{"formula": "hydroxylated (111)-oriented MgO slab with 13.1 bridged OH groups per nm²", "case": "surface O atom (bonded to 3 Mg, and to W of the adsorbate; 0.4 Å above the adsorbate-free surface's top heavy atom) beside intact adsorbed WF6, adsorption density 1.09 nm⁻²", "xc": "r2SCAN+rVV10", "remark": "at best metastable, as a reacted form is lower; a bond of the surface opens", "d_min(O–Mg) [Å]": 2.20, "maximum bond distance r_max(O–Mg) [Å]": 2.30, "distance from surface O to the bonded W atom of the adsorbate [Å]": 1.84}